| formula | space group | method | harmonic mean of the directional hole effective masses [m_e] | ΔE_mix vs. Cm In2Ga3AlP6 and Cm In2Ga3AlAs6 [meV atom⁻¹] |
|---|---|---|---|---|
| In2Ga3AlAsP5 | Cm | GGA-PBEsol | 0.222 | 7.169 |